First-principles data

[r2SCAN] PtRhV6 (Pm-3, No. 200) (remark: metallic, and in good metals electrons carry most of the heat): bulk over shear modulus = 2.11, longitudinal sound speed = 6.43 km/s, transverse sound speed = 3.46 km/s, mean sound speed = 3.87 km/s, Debye temperature = 483 K, minimum lattice thermal conductivity = 1.3 W/(m K)
[r2SCAN] CaPt3Ga6 (P21/m): states at the Fermi level = 0.39 per eV per atom
[r2SCAN] SnNi2Sc2 (Cmmm, No. 65): quadrupole coupling size (Ni) = 27.8 MHz, highest NQR line (Ni) = 14.1 MHz, field gradient Vzz (Sn) = -17.6 ×10²¹ V/m², field gradient's asymmetry (Sn) = 0.74
[r²SCAN+rVV10] monoclinic GeAs: shear modulus = 24.9 GPa, Young's modulus = 60.0 GPa, Poisson ratio = 0.21, density = 5.19 g/cm³, hydrostatic bulk modulus = 23.1 GPa, universal anisotropy index = 4.1 [measured: density = 5.37 g/cm³ (SiAs type, directly measured density)]
[r2SCAN] Rh2NbZr6 (C2/m, No. 12): mean Bader charge (Zr) = 0.78 e, mean Bader charge (Nb) = -1.11 e, mean Bader charge (Rh) = -1.79 e
[r²SCAN+U shifted to the HSE06 gap] FeCo2GeO6 (R3, No. 146): refractive index at long wavelengths = 2.27, electronic permittivity = 5.14, refractive index at 589 nm = 2.39, birefringence at long wavelengths = 0.053, birefringence at 589 nm = 0.061, Abbe number = 12
[r2SCAN] CuNiMg2Ge2 (Ibam, No. 72): absorption of a small sphere in water (400 to 700 nm) = 21 μm²/μm³, absorption of a small sphere in water (700 to 1350 nm) = 7.1 μm²/μm³
[r²SCAN+U] UHg2CsI6 (R-3, No. 148): volume = 50.2 Å³ per atom
[r2SCAN] SnTl2F6 (P-3m1, No. 164): field gradient Vzz (Tl) = -0.128 ×10²¹ V/m², field gradient's asymmetry (Tl) = 0.00, field gradient Vzz (Sn) = 2.62 ×10²¹ V/m², field gradient's asymmetry (Sn) = 0.00, field gradient Vzz (F) = 10.9 ×10²¹ V/m², field gradient's asymmetry (F) = 0.14
[r2SCAN] SnAg2Ba2 (C2/c, No. 15): elastic constant (C44) = 21.1 GPa, elastic constant (C55) = 19.7 GPa, elastic constant (C66) = 13.0 GPa, elastic constant (C15) = -1.4 GPa, elastic constant (C25) = 3.7 GPa, elastic constant (C35) = -1.0 GPa
[r²SCAN+U] Cr3AgO8 (C2/m, No. 12): net magnetic moment = 0.00 μB per atom
[r²SCAN+U] La4Co3O10 (P21/c): mean Bader basin volume (La) = 17.6 Å³, mean Bader basin volume (Co) = 7.6 Å³, mean Bader basin volume (O) = 11.8 Å³
[r2SCAN] Fe2MgSr4O6S2 (P-4m2, No. 115): mean spins with what they induce (Fe) = 4.8 μB
[r2SCAN] GaPdNi3La (P2/m, No. 10): bulk modulus = 136 GPa
[r2SCAN] RbTcF5 (C2/c): hole mass (along b) = 6.5 m_e, hole mass (along a) = 6.8 m_e
[r2SCAN] ReK4O4 (C2/m, No. 12): electron density of states mass = 8.2 m_e, effective density of conduction states at 300 K = 5.9e+20 per cm³, distance to the next conduction band of its spin = 0.28 eV, hole mass = 23 m_e, hole density of states mass = 11 m_e, effective density of valence states at 300 K = 9.1e+20 per cm³